Within r2SCAN, an O atom (neighbours Ga at 1.84 Å (which has 4 O), Zn at 1.99 Å (4 O), In at 2.16 Å (5 O); 2.35 Å from the defect) at an O vacancy holding one H (charge +1; as H on metal; the missing O was bonded to 1 In, 1 Ga and 2 Zn; nearest metals Zn at 2.1 Å, Ga at 2.1 Å, In at 2.1 Å, Zn at 2.3 Å and Zn at 3.3 Å) in a-InGaZnO4 (remark: such values missed their lab check; a learned potential made the glass; the sign means little, as η is near 1) is found to have a ¹⁷O C_Q of 4.87 MHz and an electric field gradient asymmetry parameter of 0.84.